| Crystal | System | Functional | Remark | ΔE_sol per Ce, C1 CeO2 → m-ZrO2 [eV per Ce] | Change in vacuum-level offset upon doping (face nearer the dopants minus far face) [eV] |
|---|---|---|---|---|---|
| freestanding (001)-oriented monoclinic ZrO2 (P21/c) thin film with a thickness of 6 cation layers | 2×1 cell, bare, doped with 1 Ce for Zr per 54 Å² cell, dopants in the second cation layer | r²SCAN on r²SCAN+rVV10 geometries | not checked against measurements | 0.203 | 0.08 |